monoclinic HfO2 in P21/c, interstitial O, charge +2 by DFT (r2SCAN) -> Bader charge of O (one atom 0.0 Å from the defect's centre) -0.15 e, Bader charge of O (mean over 2 atoms 1.5 Å from the defect's centre) -0.70 e, Bader charge of Hf (one atom 2.3 Å from the defect's centre) 2.62 e, Bader charge of O (mean over 2 atoms 2.4 Å from the defect's centre) -1.27 e, Bader charge of Hf (one atom 2.6 Å from the defect's centre) 2.67 e, Bader charge of O (one atom 2.6 Å from the defect's centre) -1.34 e
anatase TiO2, substitutional Mg impurity at the Ti site, charge -2, atom: O with 2 Ti at 1.86 to 1.87 Å and 1 Mg at 2.10 Å, 2.1 Å from the defect by DFT (r2SCAN) -> Bader charge of O (ground state) -1.18 e, change in the Bader charge of O (from the perfect crystal) -0.02 e
bare Ir(111), O atom (bonded to H and C) of intact adsorbed acetic acid, coverage 0.98 per nm² by r2SCAN on r2SCAN+rVV10 geometries -> Bader charge of O (ground state) -1.22 e, Bader charge of O (with the core hole, counting its charge) -0.78 e, adsorbate's gain of Bader electrons with the core hole (which overstates the charge transfer) 0.55
dried a-SiO2 slab with a free OH coverage of 1.4 nm⁻² and strained Si exposed at the surface, surface O atom (bonded to Si, and to Si of the adsorbate; 0.8 Å below the adsorbate-free surface's top heavy atom) beside reacted SiH2I2 (split into HI2Si (on O) and H (on Si)), coverage 0.69 per nm² by r2SCAN on r2SCAN+rVV10 geometries (remark: one small patch, and a learned potential made the glass; the surface is metastable, as it has a lower form; other products may be lower) -> Bader charge of O (ground state) -1.62 e, Bader charge of O (with the core hole, counting its charge) -0.93 e
alpha-Al2O3 in R-3c, No. 167, complex formed by the O self-interstitial and a substitutional Cl impurity at the O site, charge +1 by DFT (r2SCAN) -> Bader charge of O (one atom 3.5 Å from the defect's centre) -1.67 e, Bader charge of Al (one atom 3.5 Å from the defect's centre) 2.49 e, Bader charge of O (one atom 3.8 Å from the defect's centre) -1.66 e, Bader charge of O (one atom 5.3 Å from the defect's centre) -1.67 e
InGaZnO4 in P2/m, No. 10, complex formed by the In vacancy and a substitutional Al impurity at the Zn site, Ga and Zn ordered in rows, charge -2, on the In site with 6 O at 2.15 to 2.21 Å, atom: O with 1 Zn at 1.88 Å and 2 In at 2.06 Å, 2.4 Å from the defect by DFT (r2SCAN) -> Bader charge of O (ground state) -1.26 e, change in the Bader charge of O (from the perfect crystal) 0.02 e
monoclinic Ga2O3, complex formed by the O self-interstitial and H in an interstitial position, charge +1, on the O site with 3 Ga at 1.84 to 1.94 Å by DFT (r2SCAN) -> Bader charge of O (one atom 0.7 Å from the defect's centre) -0.71 e, Bader charge of O (one atom 1.7 Å from the defect's centre) -1.33 e, Bader charge of O (one atom 1.9 Å from the defect's centre) -0.71 e, Bader charge of Ga (one atom 2.3 Å from the defect's centre) 1.92 e, Bader charge of Ga (one atom 2.4 Å from the defect's centre) 2.00 e, Bader charge of O (one atom 2.5 Å from the defect's centre) -1.30 e
bixbyite In2O3 in Ia-3, Nb on In's site, charge +2, on the In site with 6 O at 2.13 to 2.23 Å, atom: O with 1 Nb at 1.96 Å and 3 In at 2.27 to 2.37 Å, 2.0 Å from the defect by DFT (r2SCAN) -> Bader charge of O (ground state) -1.24 e, change in the Bader charge of O (from the perfect crystal) 0.05 e